{"compound": "grain boundary diffusion of Bi along the Σ5 (310)[001] symmetric tilt grain boundary in fcc Rh", "method": "DFT (PBEsol)", "remark": "the same calculation in r2SCAN missed its lab check; may depend on the cell's width", "migration barrier of the Bi interstitial or interstitialcy (along [001]) [eV]": 1.46, "migration barrier of the Bi interstitial or interstitialcy (along [1-30]) [eV]": 1.49}